Cu1 La1 Mg1 (P-62m), (20-21)-oriented surface by r²SCAN => E_surf 0.95 J/m^2